Simulation summary

- monoclinic Cr<sub>2</sub>ScRbO<sub>8</sub> [C2/m], neutral Cr self-interstitial, 36-atom cell, from the pure elements: r²SCAN+rVV10 (remark: doubtful: it includes the strain energy of another functional's geometry) ΔE<sub>f</sub> -0.8 eV
- BeCd4SSe4 [R3m], neutral Se vacancy (site 3 of 4), 40-atom cell, from the pure elements: LDA (remark: doubtful: it includes the strain energy of another functional's geometry) ΔE<sub>f</sub> 3.1 eV
- monoclinic CuKH<sub>2</sub> [C2/m], neutral H vacancy (site 1 of 2), 32-atom cell, from the pure elements: HSE06 (remark: doubtful: it includes the strain energy of another functional's geometry) ΔE<sub>f</sub> 1.4 eV
- monoclinic Zn<sub>9</sub>Pt<sub>2</sub>Sc<sub>3</sub> [C2/m], neutral Sc vacancy (next to 4 Pt and 12 Zn), 28-atom cell, from the pure elements: BEEF-vdW (remark: doubtful: it includes the strain energy of another functional's geometry) ΔE<sub>f</sub> 2.1 eV
- monoclinic ZnMg<sub>2</sub>N<sub>2</sub> [C2/m], neutral Cu interstitial defect, 40-atom cell, from the pure elements: HSE06 (remark: doubtful: it includes the strain energy of another functional's geometry) ΔE<sub>f</sub> 2.2 eV
- cubic Zr<sub>3</sub>ScN [Pm-3m], neutral Sc vacancy, 35-atom cell, from the pure elements: PBEsol ΔE<sub>f</sub> 2.4 eV
- rhombohedral Sn<sub>12</sub>AuPd<sub>6</sub> [R-3], neutral Sn vacancy (4-fold site), 38-atom cell, from the pure elements: HSE06 (remark: doubtful: it includes the strain energy of another functional's geometry) ΔE<sub>f</sub> 1.1 eV
- Ca2PtAl3 [P63/mmc], neutral Al-on-Pt antisite, 36-atom cell, from the pure elements: r2SCAN ΔE<sub>f</sub> 2.3 eV
- monoclinic Ni<sub>6</sub>Co<sub>3</sub>Fe<sub>2</sub>Mn [P2/m], neutral Fe-on-Co antisite defect (next to 4 Co, 2 Fe, 2 Mn and 4 Ni), 24-atom cell, from the pure elements: optB88-vdW (remark: doubtful: it includes the strain energy of another functional's geometry) ΔE<sub>f</sub> 0.2 eV
- tetragonal Ga<sub>4</sub>InPt<sub>3</sub>La<sub>2</sub> [P-4m2], neutral In-on-La antisite defect, 30-atom cell, from the pure elements: r2SCAN ΔE<sub>f</sub> 3.6 eV
- AuInBi [P3m1], neutral Bi-on-In antisite (site 3 of 3), 36-atom cell, from the pure elements: r2SCAN ΔE<sub>f</sub> 0.6 eV
- Ca2NiAgC [P4/mmm], neutral C-on-Ni antisite, 30-atom cell, from the pure elements: optPBE-vdW (remark: doubtful: it includes the strain energy of another functional's geometry) ΔE<sub>f</sub> 0.3 eV
- tetragonal Cu<sub>2</sub>Ta<sub>3</sub> [I4/mmm], neutral Ta vacancy (14-fold site), 25-atom cell, Cu-rich: LDA (remark: doubtful: it includes the strain energy of another functional's geometry) ΔE<sub>f</sub> 3.8 eV
- orthorhombic In<sub>7</sub>N<sub>2</sub>PAs<sub>4</sub> [Imm2], neutral P self-interstitial, 28-atom cell, from the pure elements: AM05 (remark: doubtful: it includes the strain energy of another functional's geometry) ΔE<sub>f</sub> 1.0 eV
- trigonal Al<sub>2</sub>GaN<sub>3</sub> [P31m], neutral Al vacancy (site 2 of 2), 36-atom cell, from the pure elements: HSE06 (remark: doubtful: it includes the strain energy of another functional's geometry) ΔE<sub>f</sub> 9.8 eV
- tetragonal Zn<sub>3</sub>Hf<sub>5</sub> [P4/mmm], neutral Hf vacancy (14-fold site), 32-atom cell, Hf-rich: PET-OMAD-S (machine-learned potential) ΔE<sub>f</sub> 1.7 eV
- Y2Au3AgGa4 [P-4m2], neutral Au-on-Ga antisite (site 3 of 3), 30-atom cell, from the pure elements: HSE06 (remark: doubtful: it includes the strain energy of another functional's geometry) ΔE<sub>f</sub> 0.8 eV
- ScRu2Ge2 [I4/mmm], neutral Ge vacancy, 25-atom cell, from the pure elements: PET-OMat-S (machine-learned potential) (remark: doubtful: the cell, or its vacuum, may be too small for this result) ΔE<sub>f</sub> 2.2 eV
- tetragonal GaPt<sub>2</sub>SrGe [P4/nmm], neutral Sr vacancy, 30-atom cell, from the pure elements: r²SCAN+SOC (remark: doubtful: it includes the strain energy of another functional's geometry) ΔE<sub>f</sub> 3.7 eV
- trigonal Al<sub>2</sub>CrTa<sub>3</sub>C<sub>2</sub> [P3m1], neutral Cr vacancy, 32-atom cell, from the pure elements: PBEsol ΔE<sub>f</sub> 2.2 eV
- cubic Sn<sub>2</sub>Sc<sub>6</sub>O [Fm-3m], neutral Sc vacancy, 36-atom cell, from the pure elements: LDA (remark: doubtful: it includes the strain energy of another functional's geometry) ΔE<sub>f</sub> 1.3 eV
- hexagonal SnSi<sub>2</sub>Ge<sub>3</sub> [P6<sub>3</sub>mc], neutral Si vacancy (site 2 of 2), 36-atom cell, from the pure elements: LDA (remark: doubtful: it includes the strain energy of another functional's geometry) ΔE<sub>f</sub> 0.7 eV
- tetragonal NbHf<sub>4</sub>N<sub>4</sub> [I4/m], neutral N self-interstitial, 36-atom cell, from the pure elements: HSE06 (remark: doubtful: it includes the strain energy of another functional's geometry) ΔE<sub>f</sub> -2.4 eV
- Ta4Mo2RuCo [R-3m], neutral Ta vacancy (next to 1 Co, 4 Mo and 3 Ru), 32-atom cell, from the pure elements: HSE06 (remark: doubtful: it includes the strain energy of another functional's geometry) ΔE<sub>f</sub> 5.3 eV